We ran rev-vdW-DF2 on the dissociation of adsorbed Al(C2H5)2(acac) into adsorbed Al(C2H5)2 and adsorbed acac on Al/Ni-terminated NiAl(110) (acac: acetylacetonate) (remark: DFT didn't follow the whole path) and found that its aluminum-oxygen distance in the activated complex (bond being broken) is 2.85 angstrom, its modulus of the imaginary harmonic frequency of the transition structure on a rigid slab is 47 1/cm, its q_Bader(ads) at the TS is -1.10 e and its zero-point energy contribution to the forward activation barrier is -0.04 eV.
We ran rev-vdW-DF2 on the reaction Al(hfac)(CH3)* → Al(CH3)* + hfac* on Rh(211) (hfac: hexafluoroacetylacetonate) and found that its aluminum-oxygen distance in the activated complex (bond being broken) is 2.54 angstrom, its modulus of the imaginary harmonic frequency of the transition structure on a rigid slab is 114 1/cm, its q_Bader(ads) at the TS is 0.22 e and its zero-point energy contribution to the forward activation barrier is -0.03 eV.
When Ir(111): AlH(acac)* -> AlH* + acac* (acac: acetylacetonate) is calculated with rev-vdW-DF2 (remark: the barrier may be far too high, as the path may not begin at the reactant's lowest pose; DFT didn't follow the whole path), the aluminum-oxygen distance in the activated complex (bond being broken) is 2.57 angstrom, the modulus of the imaginary harmonic frequency of the transition structure on a rigid slab is 119 1/cm, the q_Bader(ads) at the TS is 0.93 e and the zero-point energy contribution to the forward activation barrier is -0.09 eV.
We ran rev-vdW-DF2 on the reaction Al(CH3CH(CH3)O)(N(CH3)2)* → Al(N(CH3)2)* + CH3CH(CH3)O* on Al-terminated Al3Ti(110) and found that its aluminum-oxygen distance in the activated complex (bond being broken) is 2.62 angstrom, its modulus of the imaginary harmonic frequency of the transition structure on a rigid slab is 147 1/cm, its q_Bader(ads) at the TS is -1.28 e and its zero-point energy contribution to the forward activation barrier is -0.03 eV.
When the reaction AlO* → Al* + O* on Mo(111) is calculated with rev-vdW-DF2 (remark: the barrier may be too low, as DFT didn't follow the whole path), the aluminum-oxygen distance in the activated complex (bond being broken) is 2.80 angstrom, the modulus of the imaginary harmonic frequency of the transition structure on a rigid slab is 85 1/cm, the q_Bader(ads) at the TS is -0.34 e and the zero-point energy contribution to the forward activation barrier is -0.01 eV.
We ran rev-vdW-DF2 on the reaction Al(acac)I2* → AlI2* + acac* on Al-terminated θ-CuAl2(001) (acac: acetylacetonate) (remark: DFT didn't follow the whole path) and found that its aluminum-oxygen distance in the activated complex (bond being broken) is 1.83 angstrom, its modulus of the imaginary harmonic frequency of the transition structure on a rigid slab is 63 1/cm, its q_Bader(ads) at the TS is -1.97 e and its zero-point energy contribution to the forward activation barrier is -0.03 eV.
We ran rev-vdW-DF2 on the reaction Al(C2H5)(acac)* → Al(C2H5)* + acac* on Al/Co-terminated CoAl(110) (acac: acetylacetonate) (remark: the saddle has no imaginary mode on a rigid slab; DFT didn't follow the whole path) and found that its aluminum-oxygen distance in the activated complex (bond being broken) is 2.37 angstrom, its q_Bader(ads) at the TS is -1.02 e and its zero-point energy contribution to the forward activation barrier is -0.03 eV.
When the dissociation of adsorbed AlH2(acac) into adsorbed AlH2 and adsorbed acac on Al/Sc-terminated Al3Sc(111) (acac: acetylacetonate) is calculated with rev-vdW-DF2, the aluminum-oxygen distance in the activated complex (bond being broken) is 2.36 angstrom, the modulus of the imaginary harmonic frequency of the transition structure on a rigid slab is 109 1/cm, the q_Bader(ads) at the TS is -2.56 e and the zero-point energy contribution to the forward activation barrier is -0.05 eV.
When the reaction Al(acac)* → Al* + acac* on Al/Ir-terminated IrAl(110) (acac: acetylacetonate) is calculated with rev-vdW-DF2, the aluminum-oxygen distance in the activated complex (bond being broken) is 3.12 angstrom, the modulus of the imaginary harmonic frequency of the transition structure on a rigid slab is 109 1/cm, the q_Bader(ads) at the TS is 0.35 e and the zero-point energy contribution to the forward activation barrier is -0.07 eV.
We ran rev-vdW-DF2 on the reaction Al(acac)(CH3)2* → Al(CH3)2* + acac* on Al-terminated RuAl(100) (acac: acetylacetonate) (remark: DFT didn't follow the whole path) and found that its aluminum-oxygen distance in the activated complex (bond being broken) is 3.31 angstrom, its modulus of the imaginary harmonic frequency of the transition structure on a rigid slab is 94 1/cm, its q_Bader(ads) at the TS is -0.89 e and its zero-point energy contribution to the forward activation barrier is -0.05 eV.
When the dissociation of adsorbed AlH2(CH3O) into adsorbed AlH2 and CH3O on the Al-terminated Al3Ta(110) surface is calculated with rev-vdW-DF2, the aluminum-oxygen distance in the activated complex (bond being broken) is 2.34 angstrom, the modulus of the imaginary harmonic frequency of the transition structure on a rigid slab is 36 1/cm, the q_Bader(ads) at the TS is -1.11 e and the zero-point energy contribution to the forward activation barrier is -0.04 eV.
We ran rev-vdW-DF2 on the decomposition of adsorbed Al(CH3CH(CH3)O)(CH3)2 to adsorbed Al(CH3)2 and CH3CH(CH3)O fragments on the Al-terminated (110) surface of γ-TiAl and found that its aluminum-oxygen distance in the activated complex (bond being broken) is 3.20 angstrom, its modulus of the imaginary harmonic frequency of the transition structure on a rigid slab is 100 1/cm, its q_Bader(ads) at the TS is -1.50 e and its zero-point energy contribution to the forward activation barrier is -0.04 eV.